monoclinic La<sub>2</sub>AgF<sub>8</sub> (C2/m)
functional: r2SCAN
mean density of states in a window of roughly ±0.4 eV centred on E<sub>F</sub>: 0.248 states/eV per atom

LiZn2AlO4 (I-42m), neutral Zn vacancy, 40-atom cell, from the pure elements
functional: r2SCAN
ΔE<sub>f</sub>: 6.71 eV

monoclinic ordered Al<sub>1.5</sub>Ga<sub>2.5</sub>C<sub>3</sub> (Pm)
functional: PBEsol
remark: doubtful: it relaxed to a cell whose proportions differ from the given one's by over 8%
conduction-band effective mass: 0.24 mₑ

orthorhombic Ti<sub>6</sub>V<sub>6</sub>Mn<sub>2</sub>Cu (Fmmm)
functional: PBEsol
speed of sound (longitudinal, polycrystalline): 6.077 km/s
polycrystalline transverse sound velocity: 2.821 km/s
θ<sub>D</sub>^el: 395.5 K